Computed values

Crystal & Symmetry & System & Theory & Remark & Work function [eV] \\
\hline
hexagonal MoVSi & P$\bar{6}$2m, hexagonal & (10$\bar{1}$0) facet, 5.7 Å film & HSE06 & - & 4.83 \\
CaY3 & P-6m2 & (11-20) surface, 7.2 Å film & TM & - & 2.89 \\
tetragonal Cu$_{5}$Pt$_{4}$ & I4/mmm, tetragonal & (100) facet, 7.9 Å film & r2SCAN & - & 4.86 \\
Ni$_{3}$Sc$_{2}$Y & - & film with its surfaces parallel to the (110) planes, about 9 Å thick, with Ti for the outermost Sc & PBEsol & - & 3.48 \\
monoclinic AlAg & C2/m, monoclinic & (100) facet, 8.2 Å film & PBEsol & - & 4.49 \\
AlZn$_{2}$CaSi & - & film with its surfaces parallel to the (100) planes, about 12 Å thick ({100} on the underlying tetragonal axes), with Ba for the outermost Ca & vdW-DF-cx & - & 2.94 \\
Al$_{2}$GaNiPd$_{2}$Hf$_{3}$ & - & film with its surfaces parallel to the (010) planes, about 12 Å thick ({10-10} on the underlying hexagonal axes), with Cu for the outermost Pd & HSE12 & - & 3.94 \\
Mn3Sb & - & (111) film, about 9 Å thick & HSE06 & doubtful & 3.99 \\
MoO$_{2}$ & - & film with its surfaces parallel to the (111) planes, about 8 Å thick, with Se for the outermost O & LDA & doubtful & 5.12 \\
monoclinic Sn$_{2}$Zn$_{2}$Sr & P2$_{1}$/m, monoclinic & (010) facet, 9.0 Å film & r2SCAN & - & 3.85 \\
AlB2-type Zn$_{2}$Sc & - & (11$\bar{2}$0) facet, 10.7 Å film & r2SCAN & - & 4.27 \\
rhombohedral Au$_{2}$PdMg$_{4}$ & R$\bar{3}$m, rhombohedral & (0001) facet, 14.6 Å film & r2SCAN & - & 3.46 \\
tetragonal AuLa$_{2}$Ge & P4/mmm, tetragonal & (110) facet, 10.3 Å film & PBEsol & - & 3.26 \\
rhombohedral InY$_{2}$P & R$\bar{3}$m, rhombohedral & (11$\bar{2}$0) facet, 7.7 Å film & HISS & - & 3.01 \\
VGe2 & P6222 & (11-20) surface, 8.7 Å film & BEEF-vdW & - & 4.45 \\
hexagonal Mn$_{3}$Zr$_{3}$Ge$_{2}$Si & P$\bar{6}$2m, hexagonal & (10$\bar{1}$0) facet, 11.3 Å film & r2SCAN & doubtful & 3.52 \\
trigonal CuNb$_{2}$CS$_{2}$ & P3m1, trigonal & (11$\bar{2}$0) facet, 10.0 Å film & r2SCAN & - & 4.46 \\
monoclinic Sn$_{2}$CdPbS$_{4}$ & Pm, monoclinic & nanosheet, 2 layers & LDA & doubtful & 3.48 \\
rhombohedral Cu$_{5}$Co$_{3}$ & R$\bar{3}$m, rhombohedral & (11$\bar{2}$0) facet, 6.2 Å film & PBEsol & - & 4.59 \\
tetragonal In$_{4}$BaGe$_{2}$ & P4$_{2}$/mnm, tetragonal & (001) facet, 4.5 Å film & r2SCAN & doubtful & 3.56 \\
rhombohedral Ti$_{2}$ZrHfN$_{4}$ & R$\bar{3}$m, rhombohedral & (11$\bar{2}$0) facet, 7.8 Å film & TM & - & 3.23 \\
hexagonal Co$_{5}$Mo & P$\bar{6}$2m, hexagonal & (10$\bar{1}$0) facet, 3.8 Å film & HSE06 & doubtful & 4.22 \\
Be2Hf & P6/mmm & (11-20) surface, 7.5 Å film & optB86b-vdW & - & 4.47 \\
Pt$_{3}$Co & - & film with its surfaces parallel to the (111) planes, about 11 Å thick, with Ti for the outermost Co & HSE03 & - & 5.29 \\
RhRu$_{5}$ & - & film with its surfaces parallel to the (100) planes, about 12 Å thick ({10-11} on the underlying hexagonal axes), with Ni for the outermost Ru & PBEsol & - & 5.07 \\
Co3Cu & R-3m & (11-20) surface, 6.1 Å film & r2SCAN & - & 4.51 \\
monoclinic BiPd$_{2}$Ca$_{2}$ & C2/c, monoclinic & (010) facet, 8.5 Å film & PBEsol & - & 3.54 \\
Ir2PdGa3 & P4/mmm & (110) surface, 4.1 Å film & HISS & - & 5.02 \\
tetragonal In$_{2}$Sc$_{4}$O & I4/mmm, tetragonal & (001) facet, 15.1 Å film & vdW-DF & doubtful & 3.08 \\
tetragonal SnSc$_{3}$O & P4/mbm, tetragonal & (101) facet, 12.7 Å film & PBEsol & - & 2.98 \\
Zr2PdAl & P4/mmm & (110) surface, 4.2 Å film & r²SCAN+D3(BJ) & - & 3.75 \\
La2AsTe & R-3m & (11-20) surface, 11.0 Å film & r2SCAN & - & 2.70 \\